Formula; System; Theory; Remark; Result
gaseous Rh(CO)2(NO); name: dicarbonyl(nitrosyl)rhodium; ωB97X-D3(BJ); -; "shortest centre–ligand Rh–C bond distance 1.942 Å; maximum Rh–C distance (central atom to ligand) 1.954 Å; Rh–N interatomic distance 1.766 Å; angle C-Rh-C 101 degrees; narrowest C–Rh–N angle 127 degrees; widest C–Rh–N angle 132 degrees"
gaseous RhMe(CO)2⁻; doublet, anion of: dicarbonyl(methyl)rhodium; ωB97X-D3(BJ); -; "shortest centre–ligand Rh–C bond distance 1.833 Å; maximum Rh–C distance (central atom to ligand) 2.158 Å; θ_min(C–Rh–C) 98 degrees; max. bond angle C-Rh-C 162 degrees"
gaseous Rh(CH2CHCH2)3; -; PBE0-D3(BJ); -; "shortest Rh-C distance from center to ligand 2.123 Å; maximum Rh-C bond length (center to ligand) 2.215 Å; IAO atomic charge at the Rh centre 0.80 e; Bader charge on the central Rh 0.53 e"
gaseous RhCp(CO)(NCMe); name: (acetonitrile)(carbonyl)(cyclopentadienyl)rhodium; ωB97X-D3(BJ); -; "shortest centre–ligand Rh–C bond distance 1.835 Å; maximum Rh–C distance (central atom to ligand) 2.304 Å; Rh–N interatomic distance 2.009 Å; C–Rh–Cp(centroid) angle 136 degrees; θ_C-Rh-N 91 degrees; ∠(Cp_cent–Rh–N) 132 degrees"
gaseous RhCp(CO)(PH3); -; PBE0-D3(BJ); -; "shortest Rh-C bond length (center to ligand) 1.823 Å; maximum Rh-C distance between the central atom and its ligands 2.300 Å; R(Rh-P), central atom-ligand 2.203 Å; IAO atomic charge at the Rh centre 0.37 e; Bader charge of the central Rh atom 0.24 e"
gaseous Rh(C2H4)(CO)⁺; singlet, cation of: carbonyl(ethylene)rhodium; ωB97X-D3(BJ); a ground state's spin is unsure; "shortest centre–ligand Rh–C bond distance 1.820 Å; maximum Rh–C distance (central atom to ligand) 2.096 Å; C-Rh-C2H4 angle 90 degrees"
gaseous RhCp(PMe3); name: (cyclopentadienyl)(trimethylphosphine)rhodium; ωB97X-D3(BJ); a ground state's spin is unsure; "shortest centre–ligand Rh–C bond distance 2.264 Å; maximum Rh–C distance (central atom to ligand) 2.322 Å; Rh–P interatomic distance 2.259 Å; ∠(Cp_cent–Rh–P) 137 degrees"